Computed values

Crystal  Space group  Method  Remark  Bulk modulus [GPa]
Ag2NiSn  P4/nmm  PBEsol  -  119
hexagonal CrHf2N  P63/mmc, hexagonal  PET-OMat-S (machine-learned potential)  not the ground state  132
rhombohedral CGe3Si6  R3m, rhombohedral  PET-OMAD-S (machine-learned potential)  -  90
tetragonal AlIn2Sb4Y  I4/mmm, tetragonal  PET-MAD-S 1.6 (machine-learned potential)  -  60